DFT results

regular Si-Si bond with added 2 F near the interface of SiO2 on relaxed Si0.5Ge0.5(001), 0.7 Å from interface 2 on the Si₀.₅Ge₀.₅ side by r2SCAN (remark: one site in one model; one charge is only metastable; the same calculation in HSE06 missed its lab check) → (+2/0) charge transition level above the VBM of Si₀.₅Ge₀.₅ -0.86 eV